First-principles data

| compound | space group | case | method | remark | result |
|---|---|---|---|---|---|
| SrRhPtSi | Cmcm | - | r2SCAN | - | cell volume per atom 19.3 A^3/atom |
| indium gallium tin oxide InGa14SnO24 | P1, triclinic | - | r²SCANh | - | computed band gap E_g 0.00 eV |
| silver iridium oxide Ag8Ir8O27 | R3m, rhombohedral | - | r2SCAN | - | ΔH_f -0.59 eV atom⁻¹ |
| Dy3CdO2(BH4)2Br3F2 | P3, trigonal | - | r²SCAN+rVV10 | 4f moments left out | total magnetic moment per atom 0.00 Bohr magnetons per atom |
| potassium sodium barium oxide KNa5Ba3O6 | P21/m, monoclinic | - | r²SCAN+rVV10 | - | cell volume per atom 17.3 A^3/atom |
| sodium bismuth tantalum oxide Na2BiTaO6 | P21/c, monoclinic | - | HSE06 | - | computed E_g (direct) 2.84 eV; computed energy gap including spin-orbit interaction 2.88 eV |
| zirconium tin oxide ZrSn3O8 | Cmmm, orthorhombic | - | r2SCAN | - | total magnetic moment per atom 0.00 Bohr magnetons per atom |
| CsBO2 (cesium metaborate) | P41212, tetragonal | - | HSE06 | - | computed band gap E_g 5.22 eV |
| calcium nickel oxide CaNi2O4 | Fddd, orthorhombic | (001)-oriented surface | r2SCAN | - | γ_surf 0.91 J/m² |
| calcium copper nickel oxide Ca3Cu12NiO16 | Fmm2, orthorhombic | - | HSE06 | - | ΔH_f -1.10 eV atom⁻¹ |
| TbEr3Br6 | P2/m | - | r²SCAN+rVV10 | - | ΔH_f -1.74 eV atom⁻¹ |
| Cs3Na2Ti8O18 | Pm | - | r2SCAN | the magnetic order is undecided | largest local moment 0.26 μ_B; net magnetization 0.00 T; modulus of the electron spin polarization P(E_F) 4 %; energy advantage of parallel spin alignment over the best alternative arrangement -1.8 meV per magnetic atom |